Calculated properties

Formula	Symmetry	Theory	Computed band gap [eV]
TaOBr$_3$	No. 39	HSE06+D3	3.40